[LAK on r2SCAN geometries] amorphous InGaZnO4, Ga atom (bonded to 4 O; 3.58 Å from the defect) at an O vacancy (charge 0; the missing O was bonded to 1 Ga and 3 Zn; nearest metals Zn at 1.7 Å, Zn at 1.8 Å, Ga at 1.8 Å, Zn at 2.6 Å and In at 3.4 Å) (remark: such values missed their lab check; a learned potential made the glass): C_Q(⁷¹Ga) = 17.4 MHz
[DFT (r2SCAN)] amorphous 3:1:2 indium-gallium-zinc oxide, Ga atom (bonded to 4 O; 2.53 Å from the defect) at an O vacancy holding one H (charge -1; as H on metal; the missing O was bonded to 3 In; nearest metals In at 1.5 Å, In at 2.2 Å, Ga at 2.5 Å, In at 2.7 Å and In at 3.5 Å) (remark: such values missed their lab check; a learned potential made the glass; it may ionize in a larger cell; metals trap two of the electrons, and in HSE06 such forms are almost never as stable as charge +1; includes a lasting rearrangement of the glass): C_Q(⁷¹Ga) = 27.8 MHz, EFG asymmetry parameter η = 0.61
[HSE06 on r2SCAN geometries] amorphous 1:1:2 indium-gallium-zinc oxide, Ga atom (bonded to 4 O; 3.59 Å from the defect) at an O vacancy holding one H (charge +1; as H on metal; the missing O was bonded to 2 In and 2 Zn; nearest metals Zn at 1.9 Å, In at 2.1 Å, In at 2.5 Å, Zn at 3.0 Å and Ga at 3.4 Å) (remark: such values missed their lab check; a learned potential made the glass): C_Q(⁷¹Ga) = -11.0 MHz
[HSE06 on r2SCAN geometries] amorphous 2:2:1 indium-gallium-zinc oxide, Ga atom (bonded to 4 O; 3.49 Å from the defect) at interstitial H (charge +1; as a hydroxyl; nearest metals Ga at 2.3 Å, Ga at 2.5 Å, Ga at 2.6 Å, In at 2.7 Å and In at 3.5 Å) (remark: such values missed their lab check; a learned potential made the glass; includes a lasting rearrangement of the glass): C_Q(⁷¹Ga) = 20.1 MHz
[DFT (r2SCAN)] amorphous ternary oxide containing gallium and zinc in a mole ratio of 5 to 1, Ga atom (bonded to 4 O at 1.81 to 1.92 Å), defect-free quenched configuration #2 (remark: such values missed their lab check; a learned potential made the glass; the sign means little, as η is near 1): C_Q(⁷¹Ga) = 14.4 MHz, EFG asymmetry parameter η = 0.90
[HSE06 on r2SCAN geometries] amorphous Ga2O3, Ga atom (bonded to 4 O; 3.07 Å from the defect) at an O vacancy (charge +2; the missing O was bonded to 3 Ga; nearest metals Ga at 2.1 Å, Ga at 2.1 Å, Ga at 2.3 Å, Ga at 2.7 Å and Ga at 3.1 Å) (remark: such values missed their lab check; a learned potential made the glass): C_Q(⁷¹Ga) = -20.3 MHz
[DFT (r2SCAN)] amorphous 1:3:2 indium-gallium-zinc oxide, Ga atom (bonded to 4 O; 3.61 Å from the defect) at an O vacancy holding one H (charge -1; as H on metal; the missing O was bonded to 1 In and 2 Ga; nearest metals Ga at 1.5 Å, Ga at 1.7 Å, In at 2.7 Å, Zn at 3.1 Å and In at 3.5 Å) (remark: such values missed their lab check; a learned potential made the glass; metals trap two of the electrons, and in HSE06 such forms are almost never as stable as charge +1): C_Q(⁷¹Ga) = 17.0 MHz, EFG asymmetry parameter η = 0.38
[HSE06 on r2SCAN geometries] amorphous In-Ga-Zn oxide (In:Ga:Zn = 5:1:6), Ga atom (bonded to 4 O; 2.57 Å from the defect) at interstitial H (charge +1; as a hydroxyl; nearest metals Zn at 2.5 Å, In at 2.5 Å, Ga at 2.6 Å, Zn at 2.7 Å and Zn at 3.0 Å) (remark: such values missed their lab check; a learned potential made the glass; includes a lasting rearrangement of the glass): C_Q(⁷¹Ga) = -20.5 MHz
[HSE06 on r2SCAN geometries] amorphous 2:1:1 indium-gallium-zinc oxide, Ga atom (bonded to 4 O; 2.72 Å from the defect) at an O vacancy holding one H (charge +1; as H on metal; the missing O was bonded to 2 Ga and 1 Zn; nearest metals Ga at 1.8 Å, Zn at 1.9 Å, Ga at 2.6 Å, Ga at 2.7 Å and Ga at 3.7 Å) (remark: such values missed their lab check; a learned potential made the glass): C_Q(⁷¹Ga) = -17.2 MHz
[HSE06 on r2SCAN geometries] amorphous 1:2:1 indium-gallium-zinc oxide, Ga atom (bonded to 4 O at 1.83 to 1.91 Å) (the higher in coupling of 2 such), defect-free quenched configuration #3 (remark: such values missed their lab check; a learned potential made the glass): C_Q(⁷¹Ga) = 22.9 MHz
[r2SCAN with semicore states] amorphous 1:4:1 indium-gallium-zinc oxide, Ga atom (bonded to 4 O at 1.81 to 1.86 Å), defect-free quenched configuration #2 (remark: such values missed their lab check; a learned potential made the glass): C_Q(⁷¹Ga) = -11.1 MHz
[LAK on r2SCAN geometries] amorphous In-Ga oxide (In:Ga = 1:1), Ga atom (bonded to 3 O and 1 H; to 4 O without the defect; 1.72 Å from the defect) at an O vacancy holding two H (charge +2; as one H on metal and a hydroxyl; the missing O was bonded to 1 In and 2 Ga; nearest metals Ga at 1.8 Å, Ga at 1.9 Å, In at 2.4 Å, Ga at 3.4 Å and In at 3.8 Å) (remark: such values missed their lab check; a learned potential made the glass): C_Q(⁷¹Ga) = -29.9 MHz
[LAK on r2SCAN geometries] amorphous ternary oxide containing indium and gallium in a mole ratio of 2 to 1, Ga atom (with a share of the trapped electrons; neighbours O at 1.84, 1.91 and 1.95 Å; nearest metal In at 2.92 Å; 2.02 Å from the defect) at an O vacancy (charge 0; the missing O was bonded to 1 In and 2 Ga; nearest metals Ga at 2.0 Å, In at 2.1 Å, Ga at 2.3 Å, In at 2.4 Å and In at 3.2 Å) (remark: such values missed their lab check; a learned potential made the glass): C_Q(⁷¹Ga) = -14.2 MHz, EFG asymmetry parameter η = 0.84